Calculated properties

1. adsorbed SiHBr$_{3}$ on Si-terminated TaSi$_{2}$(10$\bar{1}$2): rev-vdW-DF2 longest Br-Si bond length in the adsorbate 2.22 angstrom, Si–H bond length in the adsorbate 1.48 angstrom